Calculated properties

According to PBEsol+D3(BJ), ordered In₀.₅Al₁.₅NAs (space group P3m1) (+2.4% shear strain between [1-100] and [11-20]) has a D(E) averaged from about 0.2 eV below to about 0.2 eV above EF of 0.075 states/eV per atom.

At the r2SCAN+D3(BJ) level, Ti₂SnS₂Se₄ (space group P3m1) shows a D(E) averaged from about 0.2 eV below to about 0.2 eV above EF of 0.108 states/eV per atom.

At the HSE level, AuGeAs₂ (space group C2/m) (+1.5% biaxial strain in the (010) plane, other dimensions held) shows a D(E) averaged from about 0.2 eV below to about 0.2 eV above EF of 0.272 states/eV per atom, an average band velocity magnitude at EF of 9.901 10⁵ m/s, an E_strained − E_unstrained of 5.168 meV/atom and a mean in-plane normal stress in the tension-positive convention of 2.606 GPa.

At the TPSS level, HfRuFe₄ (space group F-43m) shows a D(E) averaged from about 0.2 eV below to about 0.2 eV above EF of 0.884 states/eV per atom, a DOS spin polarization near EF of -17.41 % and a largest on-site spin moment of 2.340 μ_B.

At the WC level, ScZrV2Sb2 (space group I4mm) shows a D(E) averaged from about 0.2 eV below to about 0.2 eV above EF of 0.570 states/eV per atom.

According to OFR2, ZrSnSe₃Te (space group P3m1) has a D(E) averaged from about 0.2 eV below to about 0.2 eV above EF of 0.195 states/eV per atom.

At the optB88-vdW level, Zr₃NiO (space group Cmcm) (+1.5% biaxial strain in the (010) plane, other dimensions held) shows a D(E) averaged from about 0.2 eV below to about 0.2 eV above EF of 0.714 states/eV per atom.

At the DFT-LDA level, Ta2V3Cr (space group R-3m) shows a D(E) averaged from about 0.2 eV below to about 0.2 eV above EF of 0.721 states/eV per atom.

At the SCAN level, Ni₆GeAs (space group P4/mmm) shows a D(E) averaged from about 0.2 eV below to about 0.2 eV above EF of 0.611 states/eV per atom.

At the MS1 level, GaAl₂N₂Sb (space group I-4m2) (on the lattice of GaAl2N2As) shows a D(E) averaged from about 0.2 eV below to about 0.2 eV above EF of 0.250 states/eV per atom.

According to HLE17, FeVF₆ (space group Fm-3m) (remark: not the ground state; doubtful: the cells may be in different spin or electronic states, so their differences needn't come from the stated change) has a D(E) averaged from about 0.2 eV below to about 0.2 eV above EF of 1.609 states/eV per atom and a DOS spin polarization near EF of 26.54 %.

According to TPSS, Ta₃Au (space group P4/mmm) has a D(E) averaged from about 0.2 eV below to about 0.2 eV above EF of 0.912 states/eV per atom and an average band velocity magnitude at EF of 3.793 10⁵ m/s.

At the SCAN level, ScTiW₄ (space group F-43m) shows a D(E) averaged from about 0.2 eV below to about 0.2 eV above EF of 0.694 states/eV per atom.

At the optB88-vdW level, Li6InSn (space group P-6m2) shows a D(E) averaged from about 0.2 eV below to about 0.2 eV above EF of 0.410 states/eV per atom.

According to DFT-LDA, WAu (space group Cmme) (on the lattice of NbAu) has a D(E) averaged from about 0.2 eV below to about 0.2 eV above EF of 0.670 states/eV per atom and an average band velocity magnitude at EF of 5.381 10⁵ m/s.

According to HISS, CuAg2In (space group I4/mmm) has a D(E) averaged from about 0.2 eV below to about 0.2 eV above EF of 0.257 states/eV per atom and an average band velocity magnitude at EF of 14.11 10⁵ m/s.